First-principles data

transition-state theory on r2SCAN+rVV10 (no better than guessing on published processes) run on clean Ru(0001) compared with amorphous Al2O3 with an OH density of 7.2 nm⁻², initial uptake of tricarbonyl(trimethylenemethane)ruthenium after the inhibitor 3-hexyne (100 Pa; a layer with a one-molecule gap in each cell wherever it stays), precursor gas at 10 Pa (remark: this method missed its lab check on sticking probabilities; first steps on ideal surfaces, not a film's selectivity; one patch of a glass that a learned potential made; the limits are for a further step that takes 1 s or no time; the slab has a lower form; this approach missed its lab check on selectivity; uptake on Ru(0001) is rough) finished: lower bound on the orders of magnitude by which uptake is faster on Ru(0001) than on Al2O3 at 150 °C = -3.8, lower bound on the orders of magnitude by which uptake is faster on Ru(0001) than on Al2O3 at 250 °C = -2.9, lower bound on the orders of magnitude by which uptake is faster on Ru(0001) than on Al2O3 at 350 °C = -2.3, upper bound on log10 of the uptake-rate ratio, Ru(0001) to Al2O3, at 150 °C = -1.5, upper bound on log10 of the uptake-rate ratio, Ru(0001) to Al2O3, at 250 °C = -1.0, upper bound on log10 of the uptake-rate ratio, Ru(0001) to Al2O3, at 350 °C = 0.7